Simulation summary

| Crystal | Space group | Theory | C33 [GPa] | C44 [GPa] | Poisson's ratio from the Hill-averaged bulk and shear moduli | Speed of sound (longitudinal, polycrystalline) [km s⁻¹] | Shear sound speed (polycrystalline) [km s⁻¹] | Elastic Debye temperature θD [K] |
|---|---|---|---|---|---|---|---|---|
| AgZr4InC2 | P-6m2, no. 187 | PBEsol | 203.9 | 41.55 | 0.295 | 5.291 | 2.854 | 366.3 |